DFT results

When Cr(110) on SrF2(111) (fluorite structure) is calculated with r2SCAN+rVV10 with HSE06 band edges, the Schottky barrier Φ$_n$ is 2.33 eV.
When the FeRh(100) [Pm$\bar{3}$m]/Te(10$\bar{1}$0) [P3$_1$21] interface is calculated with r2SCAN+rVV10 with HSE06 band edges (remark: this method failed a lab check: a barrier's change between two metals on one substrate), the Schottky barrier Φ$_n$ is 0.36 eV and the Schottky barrier Φ$_p$ is 0.05 eV.